r2SCAN+U run on Rb3UI2Cl6 (C2/m, no. 12) finished: effective electron mass in the a direction = 28 m₀
r2SCAN+rVV10 run on silver magnesium tin telluride AgMgSn2Te4 (P2/m, no. 10) finished: electronic density of states N(EF) with SO coupling = 0.20 per eV per atom
r2SCAN+U run on Gd3UO7 (P-1) finished: shortest U–O bond length = 2.04 Å, shortest Gd–O bond length = 2.24 Å
r2SCAN meta-GGA run on Sr6Rh2Pd (P-31m) finished: unscreened Drude plasma frequency ħω_p = 2.61 eV, minimum unscreened ħω_p over polarizations = 2.29 eV, first (lowest) plasmon energy = 5.39 eV, localized surface plasmon resonance quality factor −ε1/ε2 at 633 nm = 0.45, solar absorptivity of the opaque material = 47 %, luminous transmittance T_lum for a 10 nm thin film = 46 %
r2SCAN meta-GGA run on ZrNb2Co9 intermetallic (R-3m, no. 166) finished: D_calc = 8.69 g/cm3
r2SCAN meta-GGA run on MgNi3As2 (C2/m) finished: reflectivity at 450 nm = 45 %, reflectivity at 550 nm = 50 %, reflectivity at 633 nm = 53 %, reflectivity at 650 nm = 53 %
HSE06 hybrid DFT run on copper molybdenum oxide Cu3Mo4O12 (R-3, no. 148) finished: computed bandgap = 0.33 eV
r2SCAN meta-GGA run on strontium nickel arsenide SrNiAs (P63/mmc, no. 194) finished: magnetic moment = 0.08 μB/atom
r2SCAN+U run on barium yttrium neptunium oxide Ba3Y2NpO9 (Immm, no. 71) finished: Ba 5p PDOS per atom integrated over occupied states = 5.9, barium 5p band centre (filled states only, valence band top at zero) = -11.61 eV, Y 4d PDOS per atom integrated over occupied states = 1.3, yttrium 4d band centre (filled states only, valence band top at zero) = -2.45 eV, Np 6d PDOS per atom integrated over occupied states = 1.8, neptunium 6d band centre (filled states only, valence band top at zero) = -3.64 eV
r2SCAN meta-GGA run on Pd3Au3In2 intermetallic (Pmmm, no. 47) finished: C11 = 182 GPa, C12 = 132 GPa, C13 = 127 GPa, C22 = 181 GPa, C23 = 135 GPa, C33 = 178 GPa
r2SCAN meta-GGA run on BaAgZnIn2 intermetallic (Imm2, no. 44) finished: shortest Zn–In bond length = 2.73 Å, shortest Ag–Zn bond length = 2.77 Å, shortest Ba–In bond length = 3.64 Å
r2SCAN+rVV10 run on nickel manganese selenide NiMnSe4 (P2/m, no. 10) finished: C46 = -8.1 GPa
r2SCAN+rVV10 run on Ba2MgBiSb (Cmc21) finished: average Bader volume per Ba atom = 31.5 Å³, average Bader volume per Mg atom = 9.2 Å³, average Bader volume per Bi atom = 65.9 Å³, average Bader volume per Sb atom = 55.9 Å³
r2SCAN meta-GGA run on FeAu2CrS4 (P-3m1) finished: energy separation to the next valence band of the same spin = 0.01 eV
HSE06 hybrid DFT run on Pb2TeI2 (P-3m1, no. 164) finished: computed bandgap = 2.00 eV
r2SCAN meta-GGA run on PaCo2Ni intermetallic (P4/mmm, no. 123) finished: interband ε2 at 3 eV = 32, interband ε2 at 5 eV = 13